Calculated properties

## Y3TiO6 [R-3, No. 148]
r2SCAN+U results
density: 4.93 g/cm³
decomposition energy ΔE_d (compound minus competing phases): 9 meV/atom

## YCu4Be [P-6m2, No. 187]
r2SCAN results
net spin moment: 0.00 Bohr magnetons per atom

## CoNi2OsIr4Pt2(105) [P4/mmm, No. 123], slab: large
learned potential, on a structure that it relaxed and DFT didn't results
N adsorption energy from a machine-learned potential (geometry optimized with that potential, not DFT): -0.44 eV
O adsorption energy from a machine-learned potential (geometry optimized with that potential, not DFT): 0.35 eV
MLIP-predicted adsorption energy difference (N minus O) at the MLIP-optimized geometry without DFT reoptimization: -0.78 eV

## Sr3IrO6 [P21/c]
r2SCAN+rVV10 results
G: 49 GPa
E-modulus: 129 GPa